[MS-PBEl] MgAl2Nb6C3 (Cc) (remark: doubtful: it includes the strain energy of another functional's geometry): formation enthalpy = -0.47 eV atom⁻¹
[DFT (r2SCAN)] A15 V3Pb (Pm-3n, no. 223): formation enthalpy = 0.17 eV atom⁻¹
[hybrid DFT (HSE06)] CaLiGa3 (I-4m2, no. 119): formation enthalpy = -0.42 eV atom⁻¹
[hybrid DFT (HSE06)] HfPdCuIn (F-43m) (remark: doubtful: it includes the strain energy of another functional's geometry): formation enthalpy = -0.57 eV atom⁻¹
[vdW-DF-cx] ZrW2MoSi4 (C2/m, no. 12) (remark: doubtful: it includes the strain energy of another functional's geometry): formation enthalpy = -0.05 eV atom⁻¹
[revTPSS] TiPdNi4 (F-43m) (remark: doubtful: it includes the strain energy of another functional's geometry): formation enthalpy = -0.34 eV atom⁻¹
[PET-OMat-S (machine-learned potential)] ordered Co3Al2.5Ga1.5 (Pm, no. 6), Pm ordering, 50% unlike pairs: formation enthalpy = -0.41 eV atom⁻¹
[MACE-MPA-0+D3(BJ) (machine-learned potential)] Cs3ScBr6 (Fm-3m, no. 225): formation enthalpy = -2.05 eV atom⁻¹
[DFT (LDA)] KLiMnCl6 (P312, no. 149) (remark: doubtful: it includes the strain energy of another functional's geometry): formation enthalpy = -1.48 eV atom⁻¹
[hybrid DFT (HSE06)] Hg3ZnS4 (Amm2), Ima2 order: formation enthalpy = -0.38 eV atom⁻¹
[DFT-PBEsol] Zr3IrCoNiAl3 (P-62c): formation enthalpy = -0.74 eV atom⁻¹
[DFT (r2SCAN)] Ba4Hf3S10 (I4/mmm): formation enthalpy = -2.19 eV atom⁻¹
[r2SCAN+SOC] In4Ga3As6Sb (R3m) (remark: doubtful: it includes the strain energy of another functional's geometry): formation enthalpy = -0.36 eV atom⁻¹
[hybrid DFT (HSE06)] Hf2VPb (P4/mmm, no. 123) (remark: doubtful: it includes the strain energy of another functional's geometry): formation enthalpy = -0.04 eV atom⁻¹
[DFT (r2SCAN)] WPb3S4Se4 (R3m, no. 160): formation enthalpy = -0.36 eV atom⁻¹
[SevenNet-l3i5 (machine-learned potential)] SrCd5Bi4 (P-3m1, no. 164): formation enthalpy = -0.17 eV atom⁻¹
[DFT-PBEsol] Pb4ZnS4Se (R3m, no. 160): formation enthalpy = -0.38 eV atom⁻¹
[DFT (LDA)] Ti2Ir3Ni2Al3 (P4mm, no. 99) (remark: doubtful: it includes the strain energy of another functional's geometry): formation enthalpy = -0.78 eV atom⁻¹
[DFT (LDA)] Ag4SnBi (F-43m, no. 216): formation enthalpy = 0.08 eV atom⁻¹
[DFT-PBEsol] Co3Mo3Pt2 (Pmm2, no. 25): formation enthalpy = -0.05 eV atom⁻¹
[DFT (r2SCAN)] CoMo2Si2 (C2/m, no. 12): formation enthalpy = -0.30 eV atom⁻¹
[DFT-PBEsol] Ca2MgRhO6 (R-3, no. 148): formation enthalpy = -2.07 eV atom⁻¹
[mBEEF] Hf4Mo (C2/m, no. 12) (remark: doubtful: it includes the strain energy of another functional's geometry): formation enthalpy = 0.02 eV atom⁻¹
[hybrid DFT (HSE06)] Mg4Sn2STe5 (P3m1, no. 156) (remark: doubtful: it includes the strain energy of another functional's geometry): formation enthalpy = -0.74 eV atom⁻¹